Simulation summary

PET-OMat-S (machine-learned potential) gives Zr2O3S (Pmm2) a cell volume per atom of 16.9 A^3/atom.